Calculated properties

Q: What does r2SCAN+rVV10 give for tetragonal HgTl4I2Br4 in P4/mnc, No. 128?
A: The cell volume per atom is 32.9 Å^3/atom.